{"compound": "Ti2PdN", "space_group": "R-3m", "system": "(11-20) surface, 8.8 Å film", "method": "HISS", "work function Φ [eV]": 3.32}
{"compound": "MgCd2SSe2", "space_group": "Imm2, No. 44", "method": "PET-MAD-S 1.6 (machine-learned potential)", "wavenumber of the lowest-lying optical phonon at the Brillouin zone centre (negative if imaginary) [cm-1]": 45.79}
{"compound": "SrRu2SiP", "space_group": "I4mm, No. 107", "system": "V_Sr⁰, 25-atom cell", "method": "r²SCAN", "electronic DOS in a window of about ±0.4 eV centered on the Fermi energy [states/eV per atom]": 0.458}
{"compound": "Ag3PO4", "space_group": "R3c, No. 161", "method": "r²SCAN0", "theoretical maximum gap around the Fermi energy [eV]": 3.070, "theoretical gap between the highest occupied and lowest unoccupied levels [eV]": 3.070}
{"compound": "Au3Cu2", "space_group": "C2/m", "system": "(001) surface, 4.5 Å film", "method": "r²SCAN", "remark": "doubtful: the k-mesh, or the interpolation on it, may be too coarse", "work function Φ [eV]": 4.66}
{"compound": "L21 NbCo2Al", "system": "Pb_Co, 1 in 16", "method": "r²SCAN", "substitution energy E_sub [eV]": 4.25}
{"compound": "ScNb2Al", "space_group": "P4/mmm, No. 123", "system": "Mg_Sc, 1 in 8", "method": "r²SCAN", "substitution energy E_sub [eV]": 0.69}
{"compound": "Pt5Cu2Ga", "space_group": "Pbam", "system": "(100) surface, 10.7 Å film", "method": "r²SCAN+SOC", "work function Φ [eV]": 4.92}